DFT results

Calculations on W2Mo2Si7Ge [I4mm] (at 1.5 GPa) with HISS+SOC yield a density of states N(E) averaged over approximately EF ± 0.4 eV of 0.056 states/eV per atom.

With PBEsol, we obtain for Ba6InGaO10 [I-42m] ((001) biaxial strain, ε = +1.5%) a density of states N(E) averaged over approximately EF ± 0.4 eV of 1.077 states/eV per atom, an E(ε) − E(0) of 2.575 meV atom⁻¹ and a mean biaxial stress (tension positive) of 1.455 GPa.

Calculations on AgPdSn [Pmc2_1] (keeping the AgInSn lattice) with r2SCAN+D3(BJ) (remark: doubtful: a control may not isolate what it is meant to, or may not be quite as described) yield a density of states N(E) averaged over approximately EF ± 0.4 eV of 0.440 states/eV per atom.

With r²SCAN, we obtain for La4Pt3O8 [I4/mmm] a density of states N(E) averaged over approximately EF ± 0.4 eV of 0.162 states/eV per atom.

With AM05, we obtain for 9R-BaRuO3 [R-3m] a density of states N(E) averaged over approximately EF ± 0.4 eV of 0.591 states/eV per atom.

Calculations on NiCoS2 [P-4m2] with r2SCAN+SOC yield a density of states N(E) averaged over approximately EF ± 0.4 eV of 0.699 states/eV per atom, a largest local spin magnetic moment μ_spin of 1.923 μB and a maximum absolute site-resolved orbital moment m_orb of 0.038 μB.

Calculations on SrCaY4Ag4Au2 [Imm2] with HSE06 yield a density of states N(E) averaged over approximately EF ± 0.4 eV of 0.561 states/eV per atom.

Calculations on CoNi3Si8 [Cmmm] with PBEsol yield a density of states N(E) averaged over approximately EF ± 0.4 eV of 0.201 states/eV per atom.

Calculations on YAuAgGa [Imm2] with HSE06 yield a density of states N(E) averaged over approximately EF ± 0.4 eV of 0.296 states/eV per atom.

Calculations on Pt3S8 [R-3] with r²SCAN yield a density of states N(E) averaged over approximately EF ± 0.4 eV of 0.451 states/eV per atom and a highest Γ-point phonon frequency of the simulation cell of 485.4 cm-1.

Calculations on CaZn2SiGe [Cmcm] with LDA yield a density of states N(E) averaged over approximately EF ± 0.4 eV of 0.245 states/eV per atom and a highest Γ-point phonon frequency of the simulation cell of 388.0 cm-1.

With HSE06, we obtain for CuPb2As3 [Cc] ((010) biaxial strain, ε∥ = +3%, ε⊥ = 0) a density of states N(E) averaged over approximately EF ± 0.4 eV of 0.149 states/eV per atom, an E(ε) − E(0) of 18.29 meV atom⁻¹ and a mean biaxial stress (tension positive) of 3.327 GPa.

Calculations on Ca2Pt5AuAl4 [Cmmm] (+1.5% uniaxial deformation along [001], cell otherwise fixed) with PBEsol (remark: doubtful) yield a density of states N(E) averaged over approximately EF ± 0.4 eV of 0.321 states/eV per atom and an E(ε) − E(0) of 3.414 meV atom⁻¹.

With PBEsol, we obtain for PtPd2 [P-3m1] a density of states N(E) averaged over approximately EF ± 0.4 eV of 1.626 states/eV per atom.

With r2SCAN+D3(BJ)-ATM+SOC, we obtain for Hf3Nb5Ru4 [I4/mmm] (under uniaxial strain of +1% in the [001] direction) a density of states N(E) averaged over approximately EF ± 0.4 eV of 0.696 states/eV per atom, an E(ε) − E(0) of 0.544 meV atom⁻¹ and an applied uniaxial stress (σ > 0 for tension) of 1.197 GPa.

Calculations on LaPtSi3 [Fmm2] with HISS yield a density of states N(E) averaged over approximately EF ± 0.4 eV of 0.212 states/eV per atom.

Calculations on Ta6CN5 [P-31m] with SCAN+rVV10 yield a density of states N(E) averaged over approximately EF ± 0.4 eV of 0.251 states/eV per atom.

Calculations on VRh [Cmcm] with r²SCAN yield a density of states N(E) averaged over approximately EF ± 0.4 eV of 0.875 states/eV per atom.

Calculations on tin monophosphide (SnP) [R3m] with LDA yield a density of states N(E) averaged over approximately EF ± 0.4 eV of 0.113 states/eV per atom.

Calculations on Ba2CoIr3Cu2 [Pm] with r2SCAN+rVV10 yield a density of states N(E) averaged over approximately EF ± 0.4 eV of 0.430 states/eV per atom, a spin polarisation of the electronic states near the Fermi level of -11.09 % and a largest local spin magnetic moment μ_spin of 1.942 μB.

Calculations on Ti2MoZr6N3 [C2/m] (-3% uniaxial deformation along [010], cell otherwise fixed) with r²SCAN yield a density of states N(E) averaged over approximately EF ± 0.4 eV of 0.673 states/eV per atom, an E(ε) − E(0) of 9.767 meV atom⁻¹ and an applied uniaxial stress (σ > 0 for tension) of -6.255 GPa.

Calculations on Au4Cd2Sn3BiSb2 [I-42m] with HSE06 (remark: doubtful) yield a density of states N(E) averaged over approximately EF ± 0.4 eV of 0.317 states/eV per atom.

Calculations on MoTaNbAl9 [Fmm2] with GAM yield a density of states N(E) averaged over approximately EF ± 0.4 eV of 0.328 states/eV per atom.

With LDA, we obtain for SrAgZnGa [Cm] a density of states N(E) averaged over approximately EF ± 0.4 eV of 0.490 states/eV per atom.

Calculations on ScIn3Bi2O4 [Amm2] with r²SCAN yield a density of states N(E) averaged over approximately EF ± 0.4 eV of 0.232 states/eV per atom and a highest Γ-point phonon frequency of the simulation cell of 649.3 cm-1.

With SOGGA, we obtain for CuAu3Ag8 [C2/m] a density of states N(E) averaged over approximately EF ± 0.4 eV of 0.252 states/eV per atom.

Calculations on Sc4TiVPd6 [C2/m] with rMS-RPBEl yield a density of states N(E) averaged over approximately EF ± 0.4 eV of 0.743 states/eV per atom, a spin polarisation of the electronic states near the Fermi level of 5.40 % and a largest local spin magnetic moment μ_spin of 2.438 μB.

Calculations on cobalt digermanide (CoGe2) [Cmce] ((001) biaxial strain, ε = +0.75%) with r²SCAN yield a density of states N(E) averaged over approximately EF ± 0.4 eV of 0.400 states/eV per atom, an E(ε) − E(0) of 1.413 meV atom⁻¹ and a mean biaxial stress (tension positive) of 2.067 GPa.

Calculations on YFeOSe2 [C2/m] with AM05+U yield a density of states N(E) averaged over approximately EF ± 0.4 eV of 0.239 states/eV per atom, a spin polarisation of the electronic states near the Fermi level of 72.53 % and a largest local spin magnetic moment μ_spin of 3.340 μB.

Calculations on D022 niobium trialuminide [I4/mmm] with PBEsol+SOC yield a density of states N(E) averaged over approximately EF ± 0.4 eV of 0.176 states/eV per atom.

With HISS, we obtain for TiRuPtAl [I-4m2] a density of states N(E) averaged over approximately EF ± 0.4 eV of 0.193 states/eV per atom.

Calculations on Sc6As2PSe3 [C2/m] (+2.4% uniaxial strain along [100], other dimensions held) with HSE03 yield a density of states N(E) averaged over approximately EF ± 0.4 eV of 0.353 states/eV per atom, an E(ε) − E(0) of 6.176 meV atom⁻¹ and an applied uniaxial stress (σ > 0 for tension) of 4.043 GPa.